Simulation summary

When carbon substituted on the oxygen site at the 180° domain wall on (010) in ferroelectric Pca2_1 Hf₀.₅Zr₀.₅O₂ (Pbca-like wall with tetragonal mode reversed and polar layers in registry, layered cation order along c, q = -2, defect at (0.25, 0.75, 0.25) in the nonpolar parent cell, 3-fold coordinated O site, one defect per 53 Å² of wall, wall motion with O passing through the cation plane) is calculated with r²SCAN+rVV10 (remark: not checked against measurements; uncorrected for its images' field, which can attract the wall), the ΔE‡ of the domain-wall step through the defect, easier direction is 0.698 eV, the migration barrier for the domain-wall step through the defect, harder direction is 0.743 eV, the largest overall uphill energy for the domain wall to get past the defect, easier of the two directions is 0.861 eV and the overall energy barrier for the domain wall to pass the defect, harder direction is 0.863 eV.
When tetragonal Fe-doped PbTiO₃ with the Fe_Ti–V_O pair sitting at its 180° (100) domain wall (SrTiO₃-clamped a and b, pair at (0.5, 0.5, 0.5) and (0.5, 0, 0.5) of nonpolar parent cell, total charge +1, DW area 65 Å²/pair, moving DW kept flat) is calculated with HSE06 on r²SCAN+rVV10 geometries (remark: not checked against measurements; uncorrected for its images' field, which can attract the wall; may not be converged with the cell's length), the ΔE‡ of the domain-wall step through the defect, easier direction is 0.288 eV, the migration barrier for the domain-wall step through the defect, harder direction is 0.290 eV, the largest overall uphill energy for the domain wall to get past the defect, easier of the two directions is 0.717 eV and the overall energy barrier for the domain wall to pass the defect, harder direction is 0.722 eV.
We ran PBEsol on r²SCAN+rVV10 geometries on nitrogen substituted on the oxygen site at the 180° domain wall on (010) in ferroelectric Pca2_1 HfO₂ (with the tetragonal pattern reversed and the polar layers in register, which is locally Pbca, charge -1, defect at (0.25, 0.75, 0.25) of the non-polar parent's cell, 3-fold O site, one defect per 53 Å² of wall, wall moving with oxygen staying in its cation tetrahedron) (remark: not checked against measurements; uncorrected for its images' field, which can attract the wall) and found that its ΔE‡ of the domain-wall step through the defect, easier direction is 1.791 eV, its migration barrier for the domain-wall step through the defect, harder direction is 1.835 eV, its largest overall uphill energy for the domain wall to get past the defect, easier of the two directions is 2.123 eV and its overall energy barrier for the domain wall to pass the defect, harder direction is 2.165 eV.
When an O vacancy at the 180° domain boundary on the (010) plane in polar Pca2₁ HfO₂ (with the tetragonal pattern reversed and the polar layers in register, which is locally Pbca, at +1% biaxial strain across the polar axis, charge +2, defect at (0.25, 0.25, 0.25) of the non-polar parent's cell, 4-fold O site, one defect per 53 Å² of wall, wall moving with oxygen crossing the cation plane) is calculated with HSE06 on r²SCAN+rVV10 geometries (remark: not checked against measurements; uncorrected for its images' field, which can attract the wall), the ΔE‡ of the domain-wall step through the defect, easier direction is 1.435 eV, the migration barrier for the domain-wall step through the defect, harder direction is 1.460 eV, the largest overall uphill energy for the domain wall to get past the defect, easier of the two directions is 1.514 eV and the overall energy barrier for the domain wall to pass the defect, harder direction is 1.517 eV.